Computed values

According to r2SCAN, KLi2Cu3P2 (R-3m) has an energy of formation of -0.44 eV/atom.
At the r2SCAN level, ordered ZrPtSTe2.5Se0.5 (Cm) shows an energy of formation of -0.77 eV/atom.
At the OFR2 level, BiAuTe2 (R-3m) shows an energy of formation of -0.02 eV/atom.
At the PBEsol level, Cd5ZnS2Te4 (P3m1) shows an energy of formation of -0.44 eV/atom.